First-principles data

Q: What does HSE06 give for iron replacing copper in rhombohedral beta-CuCNS (sublattice concentration 1/8)?
A: The substitution energy is 0.29 eV.

Task: estimate the HSE06 result for phosphorus replacing oxygen (site 1 of 4) in La₃ScO₆ in Cmc2₁, No. 36 (sublattice concentration 1/24).
Answer: substitution energy 6.88 eV

Q: What does PBEsol give for Ag substituting for Pd (12-fold site) in YPd5Al in P4/mmm (1 in 20)?
A: The substitution energy is 0.36 eV.

Q: What does PBEsol give for a substitutional manganese impurity in hexagonal close-packed Ni (sublattice concentration 1/36)?
A: The substitution energy is -0.33 eV.

Task: estimate the r2SCAN+D3(BJ) result for lanthanum replacing magnesium in Mg₂CdZn₂O₅ in I4̄m2, No. 119 (sublattice concentration 1/10) (remark: doubtful: it includes the strain energy of another functional's geometry).
Answer: substitution energy -0.66 eV

Task: estimate the r2SCAN+SOC result for niobium replacing molybdenum in ordered TaW₀.₅Mo₀.₅ in F4̄3m, No. 216 (sublattice concentration 1/8).
Answer: substitution energy 0.22 eV

Q: What does r2SCAN-L give for In substituting for Ru in Ru2IrCuAl2 in P4/mmm (1 in 8) (remark: doubtful: it includes the strain energy of another functional's geometry)?
A: The substitution energy is 0.07 eV.

Q: What does r²SCAN give for gallium replacing germanium (site 1 of 3) in Sn₂Ge₃S₂Se₃ in Cm, No. 8 (sublattice concentration 1/9) (remark: doubtful: it relaxed to a cell whose proportions differ from the given one's by over 8%)?
A: The substitution energy is -0.36 eV.

Task: estimate the r2SCAN+rVV10 result for P substituting for S in Sc3Te2S2 in P-1 (1 in 10) (remark: doubtful: it includes the strain energy of another functional's geometry).
Answer: substitution energy 1.25 eV

Task: estimate the MS2 result for aluminum replacing tin in TiSnTe₄ in I4̄, No. 82 (sublattice concentration 1/5) (remark: doubtful: it includes the strain energy of another functional's geometry).
Answer: substitution energy -0.13 eV

Q: What does SevenNet-l3i5 (machine-learned potential) give for rhenium replacing tantalum in Ba₄Ta₂O₉ in P6₃/m, No. 176 (sublattice concentration 1/4)?
A: The substitution energy is 5.44 eV.

Task: estimate the PET-MAD-S 1.6 (machine-learned potential) result for tungsten replacing titanium in HfTiCu₂Ge₄ in P4mm, No. 99 (sublattice concentration 1/4).
Answer: substitution energy 1.85 eV

Q: What does r²SCAN give for In substituting for Ga in wurtzite GaAs in P63mc (1 in 18)?
A: The substitution energy is 0.29 eV.

Task: estimate the SevenNet-l3i5 (machine-learned potential) result for hafnium replacing tantalum in TaCo₇ in Fm3̄m, No. 225 (sublattice concentration 1/4).
Answer: substitution energy -0.09 eV

Task: estimate the PBEsol result for germanium replacing tin (site 1 of 2) in BaSrSn₂Se₄ in P2/m, No. 10 (sublattice concentration 1/8).
Answer: substitution energy 0.71 eV

Task: estimate the BEEF-vdW result for Pb substituting for Ga (site 2 of 2) in In3Ga2P4As in Cm (1 in 6) (remark: doubtful: it includes the strain energy of another functional's geometry).
Answer: substitution energy 1.57 eV

Q: What does r²SCAN give for aluminum replacing platinum in PtIn₂ in Fm3̄m, No. 225 (sublattice concentration 1/8) (remark: doubtful)?
A: The substitution energy is 1.98 eV.

Q: What does HSE06 give for hafnium replacing copper in PtCu₃ in Pm3̄m, No. 221 (sublattice concentration 1/24)?
A: The substitution energy is -1.98 eV.

Q: What does PBEsol give for bromine replacing selenium (site 2 of 4) in Ge₈S₃Se₄Te in Cm, No. 8 (sublattice concentration 1/12)?
A: The substitution energy is 0.45 eV.

Task: estimate the r²SCAN result for bismuth replacing zirconium (site 2 of 2) in CaSc₂Zr₃N₆ in P1̄, No. 2 (sublattice concentration 1/9).
Answer: substitution energy 6.83 eV

Task: estimate the PBEsol result for ruthenium replacing cobalt (next to 4 Al, 4 Co and 4 Ta) in TaNbCo₃Al₃ in P4mm, No. 99 (sublattice concentration 1/12).
Answer: substitution energy -0.54 eV

Q: What does HSE06 give for boron replacing carbon (site 1 of 4) in ordered Ge₂.₇₅Si₀.₂₅C in Pm, No. 6 (sublattice concentration 1/8) (remark: doubtful: it includes the strain energy of another functional's geometry)?
A: The substitution energy is -1.32 eV.

Q: What does PBEsol give for As substituting for Au in Nb3Au2 in I4/mmm (1 in 10)?
A: The substitution energy is 0.04 eV.

Task: estimate the PBEsol result for niobium replacing hafnium in Y₂HfO₅ in C2/c, No. 15 (sublattice concentration 1/4).
Answer: substitution energy 3.20 eV

Q: What does r2SCAN+SOC give for molybdenum replacing titanium in α-TiCu₄ (sublattice concentration 1/6) (remark: doubtful: it includes the strain energy of another functional's geometry)?
A: The substitution energy is 2.14 eV.

Q: What does LDA give for germanium replacing gallium in ScIrGa in Pnma, No. 62 (sublattice concentration 1/8) (remark: doubtful: it includes the strain energy of another functional's geometry)?
A: The substitution energy is -0.16 eV.

Q: What does OFR2 give for beryllium replacing magnesium in pyrite-type MgO₂ (sublattice concentration 1/16)?
A: The substitution energy is 1.52 eV.

Q: What does N12 give for antimony replacing tantalum in γ′-TaCo₃ (sublattice concentration 1/8)?
A: The substitution energy is 0.58 eV.

Task: estimate the PBEsol result for antimony replacing bismuth in Ti₆ZnBi in P6̄m2, No. 187 (sublattice concentration 1/6).
Answer: substitution energy -1.20 eV

Q: What does r²SCAN give for palladium replacing copper in MgPtCuIn in F4̄3m, No. 216 (sublattice concentration 1/8)?
A: The substitution energy is -1.11 eV.

Q: What does r²SCAN give for silver replacing zinc in ordered Zn₀.₅Cd₀.₅Te in R3m, No. 160 (sublattice concentration 1/7) (remark: doubtful)?
A: The substitution energy is 1.32 eV.

Task: estimate the rev-vdW-DF2 result for fluorine replacing nitrogen (site 1 of 2) in hexagonal Ta₂N in P3̄1m, No. 162 (sublattice concentration 1/9) (remark: doubtful: it includes the strain energy of another functional's geometry).
Answer: substitution energy 3.57 eV